crystal & case & theory & result \\
\hline
PCl$_{3}$ on clean Mo(110) & coverage 0.89 per nm², reacted: split into P (on Mo) and 3 × Cl (on Mo), 3 P-Cl bonds opened & r²SCAN+rVV10 & shortest P_ads–Mo_surf bond distance 2.37 Å; shortest Cl_ads–Mo_surf bond distance 2.46 Å \\
PF2 adsorbed on Si-terminated Mo3Si(110) & - & rev-vdW-DF2 & smallest bond length between P of the adsorbate and Mo of the surface 2.44 Å; smallest bond length between P of the adsorbate and Si of the surface 2.66 Å; length of the F–P bond in the adsorbed state 1.63 Å \\